Calculated properties

When Rh3Y2Ge (No. 166) is calculated with r²SCAN, the mean atomic volume is 17.6 Å³/atom.
We ran r2SCAN+U on Mn3LiO6 (No. 1) and found that its mean atomic volume is 9.4 Å³/atom.
When Ag4Cl5F3 (No. 6) is calculated with r²SCAN, the mean atomic volume is 21.2 Å³/atom.
We ran r²SCAN on MnCoBaOS2 (No. 25) and found that its mean atomic volume is 21.1 Å³/atom.
We ran r²SCAN on Bi4Rh3Li3 (No. 225) and found that its mean atomic volume is 31.8 Å³/atom.
We ran r2SCAN+rVV10 on FeMnCs2Cl6 (No. 38) and found that its mean atomic volume is 26.2 Å³/atom.
When Nb2BP (No. 194) is calculated with r²SCAN, the mean atomic volume is 14.2 Å³/atom.
We ran PBE on IrTa2B6 (No. 187) (spin polarisation off) and found that its mean atomic volume is 9.7 Å³/atom.
We ran r²SCAN on Sr2BaS4 (No. 71) and found that its mean atomic volume is 28.9 Å³/atom.
When MoTe3 (Imm2) is calculated with r2SCAN+D4, the mean atomic volume is 38.7 Å³/atom.
When Cr9Ba12Sb3O34 (No. 146) is calculated with r2SCAN+U, the mean atomic volume is 14.4 Å³/atom.
We ran r²SCAN on Zn2B2O5 (No. 5) (spin polarisation off) and found that its mean atomic volume is 13.3 Å³/atom.
When Pt10Lu7 (No. 64) (spin polarisation off) is calculated with r²SCAN, the mean atomic volume is 19.2 Å³/atom.
We ran r²SCAN on Sr3CaCu2 (Pm) and found that its mean atomic volume is 36.4 Å³/atom.
When LiSbS2 (No. 15) is calculated with r²SCAN, the mean atomic volume is 22.8 Å³/atom.
We ran PBE on Hf2FeCoSb2 (I-42d) and found that its mean atomic volume is 18.9 Å³/atom.